α-quartz SiO2(0001) with 9.7 geminal silanols per nm², after 6.3 exchanges per nm² of OH for Cl, one impact of a neutral 50 eV Ar atom, incident along the normal, aimed at a point 0.1 Å from the highest Si atom, on a line that passes 1.97 Å from Cl 2.7 Å above the top and 1.32 Å from H 1.7 Å above the top, slab at 0 K, depths below the host's highest atom, negative above it; r2SCAN molecular dynamics (remark: one trajectory, not a mean); projectile depth in the 26.5 fs snapshot: -1.97 Å; projectile depth in the 30.9 fs snapshot: -1.34 Å; projectile depth in the 39.8 fs snapshot: -0.35 Å; projectile depth in the 87.7 fs snapshot: -0.02 Å; projectile depth in the 209 fs snapshot: -0.85 Å; projectile depth in the 331 fs snapshot: -2.40 Å
Si(100)-(2×1), with one F on each dimer atom, one impact of a neutral 75 eV Ar atom, incident along the normal, on a line that passes 1.31 Å from Si 2.5 Å below the top and 0.63 Å from Si 3.9 Å below the top, slab at 0 K, depths below the host's highest atom, negative above it; r2SCAN molecular dynamics (remark: the slab is thin for this impact; one trajectory, not a mean); projectile depth in the 550.6 fs snapshot: 3.49 Å
bare amorphous Al2O3, one impact of a neutral 35 eV Ar atom, incident along the normal, aimed at a point 0.1 Å from the highest atom, which is O, on a line that passes 0.10 Å from O at the top and 1.49 Å from Al 0.5 Å below the top, slab at 0 K, depths below the host's highest atom, negative above it; r2SCAN molecular dynamics (remark: one trajectory, not a mean; a learned potential made the glass); projectile depth in the 43.5 fs snapshot: -0.08 Å; projectile depth in the 74.4 fs snapshot: 0.44 Å; projectile depth in the 156.5 fs snapshot: 0.26 Å; projectile depth in the 224.1 fs snapshot: -0.78 Å; projectile depth in the 256.2 fs snapshot: -1.34 Å; projectile depth in the 321.8 fs snapshot: -2.46 Å
W(110) loaded with 7.1 Cl per nm², starting from the bare surface, one impact of a neutral 25 eV Ar atom, incident along the normal, on a line that passes 1.48 Å from Cl 1.9 Å above the top and 0.57 Å from W at the top, slab at 0 K, depths below the host's highest atom, negative above it; r2SCAN molecular dynamics (remark: one trajectory, not a mean); projectile depth in the 44 fs snapshot: -1.55 Å; projectile depth in the 70.7 fs snapshot: -1.81 Å; projectile depth in the 95.7 fs snapshot: -3.03 Å; projectile depth in the 119.5 fs snapshot: -4.25 Å; projectile depth in the 143.2 fs snapshot: -5.47 Å
uncovered Mo(110) substrate, one impact of a neutral 50 eV Ar atom, incident along the normal, on a line that passes 1.56 Å from Mo at the top and 1.68 Å from Mo at the top, slab at 0 K, depths below the host's highest atom, negative above it; r2SCAN molecular dynamics (remark: one trajectory, not a mean); projectile depth in the 134 fs snapshot: -3.82 Å
β-Si₃N₄(0001) (6.0 NH₂, 6.0 NH per nm²) after NH₂ → F exchange at 4.0 per nm², one impact of a neutral 50 eV Ar atom, incident along the normal, on a line that passes 1.43 Å from F 0.2 Å below the top and 1.64 Å from H 0.8 Å below the top, slab at 0 K, depths below the host's highest atom, negative above it; r2SCAN molecular dynamics (remark: one trajectory, not a mean); projectile depth in the 0.8 fs snapshot: -2.70 Å; projectile depth in the 5 fs snapshot: -2.05 Å; projectile depth in the 9.2 fs snapshot: -1.40 Å; projectile depth in the 13.4 fs snapshot: -0.76 Å; projectile depth in the 17.8 fs snapshot: -0.15 Å; projectile depth in the 23.7 fs snapshot: 0.49 Å
uncovered Cu(111) substrate, one impact of a neutral 50 eV Ar atom, incident at 75° from the normal, on a line that passes 1.68 Å from Cu at the top and 0.98 Å from Cu at the top, slab at 0 K, depths below the host's highest atom, negative above it; r2SCAN molecular dynamics (remark: one trajectory, not a mean); projectile depth in the 145.8 fs snapshot: -4.25 Å
isolated graphene monolayer, one impact of a neutral 50 eV Ar atom, incident along the normal, on a line that passes 0.76 Å from C at the top and 0.86 Å from C at the top, slab at 0 K, depths below the host's highest atom, negative above it; r2SCAN molecular dynamics (remark: one trajectory, not a mean); projectile depth in the 29.4 fs snapshot: -0.08 Å; projectile depth in the 43.2 fs snapshot: 0.57 Å; projectile depth in the 73.1 fs snapshot: 1.76 Å; projectile depth in the 101.5 fs snapshot: 3.02 Å; projectile depth in the 133.1 fs snapshot: 4.84 Å; projectile depth in the 153.3 fs snapshot: 6.10 Å
Si0.5Ge0.5(100)-(2×1), with one Cl on each dimer atom, one impact of a neutral 5 eV H atom, incident along the normal, on a line that passes 0.53 Å from Cl 2.0 Å above the top and 1.22 Å from Ge at the top, slab at 0 K, depths below the host's highest atom, negative above it; r2SCAN molecular dynamics (remark: one trajectory, not a mean); projectile depth in the 0.3 fs snapshot: -4.95 Å; projectile depth in the 2.3 fs snapshot: -4.32 Å; projectile depth in the 4.4 fs snapshot: -3.69 Å; projectile depth in the 6.4 fs snapshot: -3.06 Å; projectile depth in the 7.5 fs snapshot: -2.82 Å; projectile depth in the 9.3 fs snapshot: -2.79 Å
uncovered TiN(100) substrate, one impact of a neutral 25 eV Kr atom, incident along the normal, aimed at a point 0.1 Å from the highest Ti atom, on a line that passes 0.10 Å from Ti 0.2 Å below the top and 0.10 Å from N 2.2 Å below the top, slab at 0 K, depths below the host's highest atom, negative above it; r2SCAN molecular dynamics (remark: one trajectory, not a mean); projectile depth in the 77.2 fs snapshot: -1.14 Å; projectile depth in the 110.7 fs snapshot: -1.73 Å; projectile depth in the 131.1 fs snapshot: -2.39 Å; projectile depth in the 148 fs snapshot: -3.00 Å; projectile depth in the 185.3 fs snapshot: -4.38 Å; projectile depth in the 202.2 fs snapshot: -5.00 Å